Computed values

We ran r2SCAN+rVV10 on the (01-15) surface of Er4Sb3Se (R-3m) and found that its work function Φ is 3.71 eV.
When a (102)-oriented Pd<sub>2</sub>Ag surface (I4/mmm) is calculated with r2SCAN, the work function Φ is 4.89 eV.